Simulation summary

At the optB88-vdW//rev-vdW-DF2 level, the reaction Ru(C6H6)(chd)* → Ru(cyclo[CH2CHCHCHCHCH])(C6H6)* + H* on Ru(0001) precovered with 7.5 H per nm² (1.59 nm² cell, chd: 1,3-cyclohexadiene) (remark: the same calculation in rev-vdW-DF2 missed its lab check on clean surfaces' barriers; any barrier to entering the layer is left out) shows a transition-state energy referenced to the vapour-phase reactant of -0.40 eV.